First-principles data

[r2SCAN+SOC] BaRhPd₂Ga₄ (space group R-3m), neutral Ba self-interstitial, supercell of 32 atoms: DOS near EF (about ±0.4 eV) = 0.380 states/eV per atom
[LDA] YSc₂N₃ (space group P2₁/m), (100) facet, 11.3 Å slab: ionization energy = 3.45 eV
[r2SCAN] orthorhombic SrZrO₃ (space group Pnma), Mo substitutional on Zr, 25% Mo doping: net spin magnetic moment per cell = 2 μ_B
[PBEsol] W₂IrCo (space group P4/mmm), Cu substitutional on Co, 1 of 8 replaced: ΔE_sub = 0.79 eV
[PBEsol] Ba₂ScTiO₆ (space group Fm-3m): DOS near EF (about ±0.4 eV) = 0.651 states/eV per atom, spin polarization near the Fermi level = -26.63 %, largest on-site spin moment = 0.135 μ_B
[r2SCAN] BaS3 (space group Aea2), (100) surface, 3.4 Å film: electron affinity (EA) = 2.89 eV
[HSE03+SOC] perovskite YGaO₃ (space group Pnma), (001) facet, 7.9 Å slab: calculated bandgap = 4.08 eV
[r2SCAN+D3(BJ)] Rb₂PdHg₂Cl₈ (space group C2/m), neutral Hg-on-Rb antisite, supercell of 26 atoms: calculated gap between the highest occupied and lowest unoccupied levels = 0.334 eV
[r2SCAN] Mg₃Y₃CuSi₂ (space group P-62m), neutral Cu-on-Y antisite, supercell size: 27 atoms, reference: pure elements: E_form = 2.91 eV
[HSE06] LiFePb₂O₆ (space group R3): DOS near EF (about ±0.4 eV) = 0.092 states/eV per atom, spin polarization near the Fermi level = -93.29 %, largest on-site spin moment = 0.987 μ_B
[r2SCAN+D3(BJ)] Zr2TiTe6 (space group C2/m), sheet, 2 layers: E_vac − EF = 4.99 eV
[optB86b-vdW] InAl₂N₃ (space group Imm2), (100) facet, 9.6 Å slab (remark: doubtful: it includes the strain energy of another functional's geometry): surface energy σ = 2.13 J/m2